Calculated properties

Task: estimate the GGA-PBEsol result for ScCo2Sn [Fm-3m] (-1.5% biaxial strain in the (001) plane).
Answer: lowest optical phonon at the zone centre (negative if imaginary) 185.4 cm⁻¹

Q: What does GGA-PBEsol give for ordered Sn0.5Ge0.5Pb2 [P3m1]?
A: The lowest optical phonon at the zone centre (negative if imaginary) is 12.62 cm⁻¹.

Q: What does GGA-PBEsol give for Ta2Au2In [I4/mmm]?
A: The lowest optical phonon at the zone centre (negative if imaginary) is 63.89 cm⁻¹.

Task: estimate the GGA-PBEsol result for WPtAg [P4/nmm].
Answer: lowest optical phonon at the zone centre (negative if imaginary) 44.38 cm⁻¹